[r²SCAN] HfS2 in Fm-3m, No. 225: heat of formation = -1.44 eV/atom